We ran HSE06 hybrid DFT on LiTlMoBr6 (P-3) and found that its calculated band gap is 0.9 eV.
When Zr2CoGa3 (Cm) is calculated with r2SCAN meta-GGA, the nearest neighbours (Co–Ga) is 2.38 Å, the nearest neighbours (Ga–Ga) is 2.49 Å, the nearest neighbours (Zr–Co) is 2.84 Å and the nearest neighbours (Zr–Ga) is 2.85 Å.
When stannite-type Cu2CoSiS4 is calculated with r2SCAN meta-GGA, the mean Bader charge (Cu) is 0.55 e, the mean Bader charge (Co) is 0.92 e, the mean Bader charge (Si) is 2.60 e and the mean Bader charge (S) is -1.15 e.
We ran r²SCAN+rVV10 on C16H17AlBrNS (P-1, No. 2) and found that its mean Bader charge (N) is -1.44 e, its mean Bader charge (H) is 0.03 e, its mean Bader charge (Al) is 2.39 e, its mean Bader charge (C) is -0.10 e, its mean Bader charge (S) is 0.32 e and its mean Bader charge (Br) is -0.06 e.
We ran r2SCAN meta-GGA on LaPd2Zn2 (C2/m, No. 12) and found that its unscreened plasma energy of free electrons is 4.71 eV, its least unscreened plasma energy over polarisations is 3.92 eV, its lowest plasmon is 10.83 eV, its plasmonic quality −ε1/ε2 at 633 nm is 0.57, its sunlight absorbed by an opaque piece is 37 % and its daylight through a 10 nm film is 38 %.
We ran r²SCAN+rVV10 on C12H12EuNaO12 (C2221, No. 20) and found that its calculated least direct gap is 0.38 eV.
We ran r2SCAN meta-GGA on La4SiO2 (Cmcm, No. 63) and found that its elastic constant (C44) is 42.7 GPa, its elastic constant (C55) is 46.8 GPa and its elastic constant (C66) is 48.4 GPa.
We ran r2SCAN meta-GGA on La2Sc4Sn3O2 (I4/mmm, No. 139) and found that its states at the Fermi level per eV per atom of its element (La 5d) is 0.39, its states at the Fermi level per eV per atom of its element (La 4f) is 0.065, its states at the Fermi level per eV per atom of its element (Sc 3d) is 0.55, its states at the Fermi level per eV per atom of its element (Sn 5s) is 0.004, its states at the Fermi level per eV per atom of its element (Sn 5p) is 0.10 and its states at the Fermi level per eV per atom of its element (O 2p) is 0.026.
We ran r²SCAN shifted to the HSE06 gap on Cu2Ge(PO4)2(OH)2·4H2O (P21/c) and found that its refractive index at long wavelengths is 1.57, its electronic permittivity is 2.47, its refractive index at 589 nm is 1.58, its birefringence at long wavelengths is 0.043, its birefringence at 589 nm is 0.045 and its Abbe number is 70.
When τ-MnAl is calculated with r2SCAN meta-GGA, the largest spin moment within a sphere is 3.16 μB. Measurements on MnAl (τ, P4/mmm) find an ordered moment of 1.94 μB (for Mn).
When Sr3Hg2Sb4 (C2/m, No. 12) is calculated with r²SCAN+rVV10, the states at the Fermi level is 0.13 per eV per atom.
When Rh8GeSb2 (Immm, No. 71) is calculated with r2SCAN meta-GGA, the mean Bader charge (Rh) is -0.21 e, the mean Bader charge (Ge) is 0.49 e and the mean Bader charge (Sb) is 0.58 e.
When FeRuO4 (I41md, No. 109) is calculated with r²SCAN+U, the volume is 11 Å³/atom.
When C14H15N3O4S (P-1, No. 2) is calculated with r²SCAN+rVV10, the nearest neighbours (H–N) is 1.02 Å, the nearest neighbours (C–H) is 1.08 Å, the nearest neighbours (C–O) is 1.23 Å, the nearest neighbours (O–N) is 1.23 Å, the nearest neighbours (C–N) is 1.33 Å and the nearest neighbours (C–C) is 1.36 Å.
We ran r2SCAN meta-GGA on GdRuIrGe2 (I-4m2, No. 119) and found that its nearest neighbours (Ir–Ge) is 2.44 Å, its nearest neighbours (Ru–Ge) is 2.44 Å and its nearest neighbours (Gd–Ge) is 3.23 Å.
We ran r2SCAN meta-GGA on Li3LaCe2S6 (C2/m, No. 12) and found that its volume is 23 Å³/atom.
When CsKCeS3 (C2/c) is calculated with HSE06 hybrid DFT, the calculated band gap is 2.2 eV.
When SrPd3Pt2 (P6/mmm, No. 191) is calculated with r2SCAN meta-GGA, the formation energy is -0.4 eV/atom.
When Ni8Al (I4/mmm, No. 139) is calculated with r2SCAN meta-GGA, the plasma frequency is 5.40 eV, the rms Fermi velocity is 3.77 ×10⁵ m/s, the resistivity times mean free path is 7.95 ×10⁻¹⁶ Ω m², the lowest plasma frequency is 5.39 eV, the highest plasma frequency is 5.40 eV and the resistivity times mean free path along best axis is 7.57 ×10⁻¹⁶ Ω m².
When ZnIn3Sn (P21/c, No. 14) is calculated with r2SCAN meta-GGA, the electrons per atom (filled shells, Zn 3d) is 10, the band centre from the Fermi level (filled shells, Zn 3d) is -7.78 eV, the electrons per atom (filled shells, In 5s) is 1.4, the band centre from the Fermi level (filled shells, In 5s) is -4.89 eV, the electrons per atom (filled shells, In 5p) is 1.9 and the band centre from the Fermi level (filled shells, In 5p) is -3.56 eV.
When SrAgO2 (P4/mmm, No. 123) is calculated with r2SCAN meta-GGA, the absorption of a small sphere in water (400 to 700 nm) is 32 μm²/μm³ and the absorption of a small sphere in water (700 to 1350 nm) is 9.5 μm²/μm³.
We ran r2SCAN meta-GGA on BaSrZn4 (Imm2, No. 44) and found that its field gradient Vzz (Ba) is 3.93 ×10²¹ V/m², its field gradient's asymmetry (Ba) is 0.92, its quadrupole coupling size (Ba) is 22.4 MHz, its highest NQR line (Ba) is 12.7 MHz, its field gradient Vzz (Sr) is 1.95 ×10²¹ V/m² and its field gradient's asymmetry (Sr) is 0.55.
When Cu4ZnSi (Cmcm) is calculated with r2SCAN meta-GGA, the resistivity times mean free path along worst axis is 14.1 ×10⁻¹⁶ Ω m².
When K5TiCl8 (Cmmm, No. 65) is calculated with r²SCAN+U+rVV10, the field gradient Vzz (Ti) is 8.43 ×10²¹ V/m², the field gradient's asymmetry (Ti) is 0.33, the quadrupole coupling size (Ti) is 50.4 MHz and the highest NQR line (Ti) is 10.7 MHz.
We ran r2SCAN meta-GGA on Ba2EuPaO6 (P21/c, No. 14) and found that its effective density of valence states at 300 K is 1.2e+20 per cm³, its distance to the next valence band of its spin is 0.00 eV and its distance to the valence top of the other spin is 0.71 eV.
We ran r2SCAN meta-GGA on Co3Pd (P63/mmc, No. 194) and found that its states at the Fermi level is 0.44 per eV per atom.
We ran r2SCAN meta-GGA on MoO3 (R3c, No. 161) and found that its electron density of states mass is 7.3 m_e, its effective density of conduction states at 300 K is 4.9e+20 per cm³, its distance to the next conduction band is 0.07 eV, its hole mass is 3.2 m_e, its hole density of states mass is 7.8 m_e and its effective density of valence states at 300 K is 5.5e+20 per cm³.
When LaGa2Ge2 (I4/mmm, No. 139) is calculated with r2SCAN meta-GGA, the states at the Fermi level per eV per atom of its element (La 5d) is 0.35, the states at the Fermi level per eV per atom of its element (La 4f) is 0.14, the states at the Fermi level per eV per atom of its element (Ga 4s) is 0.078, the states at the Fermi level per eV per atom of its element (Ga 4p) is 0.18, the states at the Fermi level per eV per atom of its element (Ge 4s) is 0.037 and the states at the Fermi level per eV per atom of its element (Ge 4p) is 0.35.
We ran r²SCAN+rVV10 on AlTi4Te8 (F-43m, No. 216) and found that its mean Bader charge (Al) is 1.96 e, its mean Bader charge (Ti) is 1.45 e and its mean Bader charge (Te) is -0.97 e.
We ran r²SCAN+U on NaMn2H2Si3BO11 (P-1, No. 2) and found that its gap slope with pressure is 6.9 meV/GPa, its calculated gap slope with log volume is -0.56 eV, its calculated least direct gap slope with log volume is -0.56 eV, its log moment slope with log volume is 0.00 and its hydrostatic bulk modulus is 81.2 GPa.
We ran r²SCAN shifted to the HSE06 gap with spin–orbit coupling on Bi2SeS2 (Immm) and found that its calculated onset above band gap is 0.08 eV, its onset of direct absorption at 10 per μm is 1.16 eV, its direct absorption at 589 nm is 46 per μm and its efficiency of an ideal solar cell 0.5 μm thick by direct absorption is 14.1 %.
When C16H16I2O14Zn2 (C2, No. 5) is calculated with r²SCAN+rVV10, the elastic constant (C44) is 8.3 GPa, the elastic constant (C55) is 19.5 GPa, the elastic constant (C66) is 10.9 GPa, the elastic constant (C15) is 11.6 GPa, the elastic constant (C25) is -0.1 GPa and the elastic constant (C35) is 17.6 GPa.